Simulation summary

## rhombohedral InCu3S3 in R-3, #148
MACE-MPA-0 (machine-learned potential) results
energy of formation: -0.25 eV/atom

## orthorhombic Ti4NbN5 in Immm, #71
DFT (PBEsol) results
energy of formation: -1.81 eV/atom

## tetragonal AgY2Ge2 in P4/mbm, #127
PET-OMat-S (machine-learned potential) results
energy of formation: -0.73 eV/atom

## monoclinic Ga6AsSb5 in Cm, #8
rSCAN results
remark: doubtful: it includes the strain energy of another functional's geometry
energy of formation: -0.25 eV/atom